Calculated properties

r2SCAN+rVV10 gives Fm-3m NaBr(100) on P63mc CdS(10-10) an ideal work of separation of 0.295 J m⁻², a smallest cross-interface atomic separation of 2.80 angstrom and a potential step due to the interface dipole of -0.751 eV.

r2SCAN meta-GGA gives Ti₄Ta₉V₅Ge₆C₁₂ (P3m1) an energy above the lowest-energy combination of other phases of 17 meV/atom and a N(EF) of 0.42 per eV per atom.